compound & space group & case & method & remark & result \\
\hline
the gas-phase abstraction Co(EtCp)2 + OH → Co(cyclo[C(CH2CH2)CHCHCHCH])(EtCp) + H2O & - & - & ωB97X-D3(BJ) & a species has a lower, rearranged form & reaction entropy at 298 K and 1 bar 18.2 J/(mol K); zero-point contribution to the reaction enthalpy -6.7 kJ/mol \\
one Cs atom on free-standing monolayer 1H-WS2 with a vacancy of one W and three of its S neighbours (cut from the upper face) & - & where it lands from above & r2SCAN+rVV10 & this method missed its lab check & height above the sheet's mid-plane 3.50 Å \\
InN(000$\bar{1}$) with adsorbed H & - & reaction Al(CH3)3(g) + H* → Al(CH3)2* + CH4(g) (exchange with a surface group; the molecule's C atom bonds to the surface group's H atom, and the rest of the molecule stays on the surface) at a surface N atom, H on three top atoms in four, 1.30 nm² cell & ωB97M-V//r2SCAN+rVV10 & not checked against measurements & activation barrier (from the adsorbed state) 1.78 eV; transition-state energy (relative to the separated reactants) -0.75 eV; reverse barrier (from the adsorbed products) 0.66 eV \\
Co(CO)3 adsorbed on Si-terminated CoSi2(111) precovered with 5.4 N per nm² & - & 1.12 nm² cell & optB88-vdW//rev-vdW-DF2 & the same calculation in rev-vdW-DF2 missed its lab check on clean surfaces; the surface itself rearranges; the layer has a lower arrangement that the search missed; may include a further rebuilding of the surface; the layer is metastable & formation energy (against Co(s), CH4(g), H2O(g) and H2(g)) 3.48 eV \\
parallel bilayer of CdI2-type ZnBr2 on SnSe2 in AbC CaB stacking & - & sites lettered from the bottom, anions in capitals, strained to a common lattice & rev-vdW-DF2 & not checked against measurements; sensitive to the choice of valence shells & energy relative to AbC AbC stacking 64.33 meV per unit cell; interlayer spacing between the facing atomic planes 3.815 Å \\
hexagonal GaN & - & B on the Ga site next to a Be interstitial, charge +2, Cs symmetry, local vibrational mode: the 2nd highest of 13, mainly a stretch of N-Be & PBEsol at r2SCAN's lattice & - & harmonic wavenumber 830 cm-1 \\
the reaction AlI* → Al* + I* on Al/Rh-terminated RhAl(110) precovered with 7.9 P per nm² & - & 1.01 nm² cell & harmonic transition-state theory on optB88-vdW//rev-vdW-DF2 & the same calculation in rev-vdW-DF2 missed its lab check on clean surfaces' barriers; the layer has a lower arrangement that the search missed; the surface itself rearranges; counts from the reactant's rearranged layer; the search may have missed a lower arrangement of the layer & log10 of the reaction probability per collision from the gas (300 °C) 0.0 \\
Hf1 O4 Zr1 & Pc, #7 & Al on the Zr site next to W on the Hf site, polar orthorhombic phase, Hf and Zr in alternate (001) planes, charge -1, spin 1, about C1 symmetry, nucleus: Zr with 7 O at 2.04 to 2.28 Å, 3.46 Å from the atom with the most spin & PBEsol on HSE06 geometries & hardly checked against measurements for such a metal; the isotropic part is numerically unsure by about 3 MHz; the isotropic part lacks core polarization & isotropic ⁹¹Zr hyperfine coupling a -7.99 MHz \\
perovskite SrZrO3 with 1 La for Sr and 1 Na for Sr in 8 formula units & - & lowest arrangement found, stress-free, space group Pm, pseudocubic axes a ≤ b ≤ c & PBEsol on r2SCAN+rVV10 geometries & not checked against measurements & mean Born effective charge of Sr along a 2.46 e; mean Born effective charge of Sr along b 2.46 e; mean Born effective charge of Sr along c 2.55 e; mean Born effective charge of La along a 4.33 e; mean Born effective charge of La along b 3.93 e; mean Born effective charge of La along c 3.80 e \\
(100) surface of silicon, initially bare with p(2×2) buckled dimers, after addition of 10.2 chlorine atoms per square nanometer & - & one impact of a neutral 15 eV Ar atom, incident along the normal, on a line that passes 1.55 Å from Cl 0.7 Å below the top and 1.81 Å from Cl 1.9 Å below the top, slab at 0 K & r2SCAN molecular dynamics & the total energy wasn't well conserved; one trajectory, not a mean & kinetic energy of the atoms that stay (at the run's end, after 643 fs) 3.19 eV; gain in potential energy (at the run's end, after 643 fs) 4.37 eV; energy carried off by the damping that stands for the surrounding solid (at the run's end, after 643 fs) 6.27 eV \\
interstitial carbon close to the interface of nitridated SiO$_2$ on the polar faces of 4H-SiC & - & 0.6 Å into the amorphous SiO2 from interface 2, the C face, (000-1), of 4H-SiC against nitrided SiO2, bonded to 1 C + 3 Si at charge +2, bonded to 1 C + 2 Si at charge -4 & HSE06 & one site in one model; the defect moves or rebonds away from this site & net spin moment (charge state -1) 1 μB; length of the C atom's shortest bond, to O (charge state -1) 1.359 Å; intrinsic atomic orbital (IAO) charge of the C atom (charge state -1) -0.21 e; largest Hirshfeld spin of one atom, on C (charge state -1) 0.50 μB \\
Mg1 O1 & Fm$\bar{3}$m, #225 & recoiling O atom, bonded to 6 Mg, 184-atom cell at 0 K, kicked along [0.63 1 -0.58], 40° from pointing at a bonded neighbour, on a line that passes 0.9 Å from the Mg atom 3.5 Å ahead, one trajectory after a recoil of 81 eV & PBEsol on r2SCAN geometries & not checked against measurements & energy stored in the relaxed damage 9.34 eV \\